First-principles data

Compound; Symmetry; System; Method; Remark; Result
beryllium monosulfide (BeS); No. 160; Li interstitial defect; r2SCAN with HSE06 band edges; -; "(0/1+) CTL above the VBM 3.95 eV; (0/1+) CTL below the CBM 0.15 eV"
ν-samarium orthoborate; -; O vacancy, site 2i at 0.03 0.03 0.77; r2SCAN with HSE06 band edges; further charges may be stable; emission FWHM at 300 K for hole capture in charge state 0 0.81 eV